Simulation summary

Crystal  Space group  Method  Result  expt.
Pt2 Si1  I4/mmm, no. 139  optB86b-vdW  lattice parameter a 3.954 Å; lattice parameter c 5.985 Å  a = 3.93, c = 5.92 Å (ZrH2 type)
Eu1 Ge3 Ir1  I4mm, no. 107  rVV10  E_form -0.56 eV/atom  -